[LAK] Sr2OBr2 (space group Cmmm) (remark: doubtful): orientationally averaged effective hole mass (harmonic average) = 1.606 mₑ